At the transition-state theory on rev-vdW-DF2//r2SCAN+rVV10 (no better than guessing on published processes) level, the initial uptake of tricarbonyl(trimethylenemethane)ruthenium after the inhibitor 3-hexyne (100 Pa; a full layer wherever it stays) on pair of bare Ru(0001) and, as its reference, amorphous TiO2 with 4.1 OH/nm² (precursor gas at 10 Pa) (remark: this method missed its lab check on sticking probabilities; first steps on ideal surfaces, not a film's selectivity; one patch of a glass that a learned potential made; the limits are for a further step that takes 1 s or no time; this approach missed its lab check on selectivity; uptake on Ru(0001) is rough; uptake on TiO2 is rough) shows a log10 uptake-rate ratio, Ru(0001) over TiO2, at 350 °C (lower bound) of -10.5 and an upper end of the range of log10(rate on Ru(0001) / rate on TiO2) for uptake at 350 °C of -8.0. According to r2SCAN+rVV10, the reaction Ge-H* + Ge2H6 → Ge-GeH3* + GeH4 on Si0.5Ge0.5(100)(2×1) at 1 ML H coverage (one H on each dimer atom) (lateral cell area: 1.22 nm²) (remark: one random arrangement of the alloy) has a length of the new Ge-Ge bond in the product of 2.42 Å. At the HSE06 hybrid DFT level, N_O in a-InGaZnO4 (cooling rate 270 K/ps) (mean value over the sites) (remark: a learned potential made the glass; not checked against measurements, and a related check on crystals missed; the RPA puts such levels lower in energy) shows a transition level (+/-) below E_c of 0.86 eV. According to PBEsol on r2SCAN geometries, Al diffusing by the vacancy mechanism in NbN (#187) (substitutional on the Nb site, paired with V_Nb) (remark: not checked against measurements; activation energies built on it missed their lab check) has a barrier to migration parallel to the (001) plane of 2.82 eV, an upper limit on the migration energy for diffusion in all three dimensions of 3.51 eV and a highest saddle-point energy for solute jumps, relative to the most stable solute–vacancy pair of 1.00 eV.